Crystal & Case & Method & Remark & Adsorption energy (negative if bound) [eV] \\
\hline
Hf(OEt)4 adsorbed on α-cristobalite SiO2(101) with 2.4 OSiMe3 and 2.4 OH per nm² & not dissociated, surface concentration 0.61E14 cm-2 & rev-vdW-DF2//r2SCAN+rVV10 & not checked against measurements; one of several forms of this termination; counts from the monomer, though the vapour can be largely dimers & -0.87 \\